First-principles data

| Compound | Space group | Theory | Result |
|---|---|---|---|
| Mn6CoIr | Cmmm | r2SCAN meta-GGA | C44 72.0 GPa; C55 131 GPa; C66 131 GPa |
| La2MnFeSi4 | #38 | r2SCAN meta-GGA | plasma energy 1.69 eV; Fermi-surface rms average of vF 2.29 ×10⁵ m/s; product of resistivity and mean free path 46.1 ×10⁻¹⁶ Ω m²; smallest intraband plasma frequency 1.23 eV; ωp,max 2.15 eV; product of bulk resistivity and mean free path (ρ0λ) along the optimal axis 30.5 ×10⁻¹⁶ Ω m² |
| RaPb4S5 | #71 | r2SCAN shifted to the HSE06 gap with spin–orbit coupling | index of refraction for a-polarized light (589 nm) 4.28; index of refraction for b-polarized light (589 nm) 4.52; c-axis refractive index at 589 nm 4.10 |
| CaMgPd2Al2 | #164 | r2SCAN meta-GGA | average volume per atom 19.4 Å³ per atom |
| C12H17NO4S | #4 | r2SCAN+rVV10 shifted to the HSE06 gap | direct absorption edge (α = 1 μm⁻¹) 5.28 eV; calculated blueshift of the absorption onset from the bandgap 0.07 eV; direct absorption edge (α = 10 μm⁻¹) 5.91 eV; direct optical absorption coefficient α at λ = 589 nm 0.00 per μm; photovoltaic efficiency limit of a 0.5 μm film from direct optical transitions 0.0 % |
| CdNi4O8 | R-3m | HSE06 hybrid DFT | calculated bandgap energy 1.39 eV |
| RbMnHP3O10 | C2 | r2SCAN+U | hole effective mass at 23° from the c* axis 2.8 mₑ; hole eff. mass (b direction) 5.6 mₑ; effective mass of holes in a direction inclined at 6° to [10−1] 8.0 mₑ |
| Zr2Ta3Fe | P63/mmc | r2SCAN meta-GGA | density of states at the Fermi level with spin-orbit coupling 0.73 per eV per atom; E_coh (SOC) 6.42 eV/atom |
| SrPd2Bi2 | C2/m | r2SCAN+rVV10 | ε2^inter(0.5 eV) 15; ε2^inter(0.75 eV) 18; ε2^inter(1 eV) 17; ε2^inter(1.25 eV) 16; ε2^inter(1.5 eV) 17; ε2^inter(2 eV) 15 |
| Ca3Co2H12 | #164 | r2SCAN meta-GGA | formation energy relative to the convex hull 0.0 meV/atom; E_coh 3.07 eV/atom; calculated density 2.69 g/cm^3 |
| Li2GdIO6 | #148 | r2SCAN meta-GGA | bulk elastic modulus 112 GPa |
| Cs2TaI4Cl2 | C2/m | r2SCAN+rVV10 | average volume per atom 38.7 Å³ per atom |